First-principles data

The (001) facet of monoclinic Mg(ClO4)2 in P2_1/c, #14 (terminated by half a layer of O over half a layer of O, half a layer of Cl, half a layer of O, half a layer of O and Mg, from the bulk band edges) was studied in DFT-HSE06, where its electron affinity equals 2.30 eV. The (10-12) facet of trigonal barium yttrium sulfide BaY2S3 in P-3m1, #164 (terminated by S over Y) was studied in DFT-r2SCAN, where its surface energy equals 0.56 J/m2.